Computed values

Q: What does BLYP give for the triclinic Au1 Ga1 Te3 (010) surface [#2] (12.8 Å thin film) (remark: doubtful: it includes the strain energy of another functional's geometry)?
A: The E_surf is 0.0 J/m^2.